Simulation summary

| crystal | theory | valence band offset ΔEv (positive if lower in WS2) [eV] | conduction band offset ΔEc (positive if lower in WS2) [eV] |
|---|---|---|---|
| ε-GaSe(0001)/WS2(0001) junction | r2SCAN+rVV10 with HSE06 band edges | 0.03 | 0.31 |